Calculated properties

Ni5Al3 in Cmmm, #65, 0.2 atomic percent excess aluminum, in the setting with a shorter than b / PBEsol + dilute-defect thermodynamics (remark: the same calculation in r2SCAN missed its lab check on diffusion in compounds; a lower path may exist; a lower form of the defect may exist) / Ea = E_f + Em for diffusion along [010] mediated by Ni antisite-vacancy pairs at 300 °C, effective value: 4.75 eV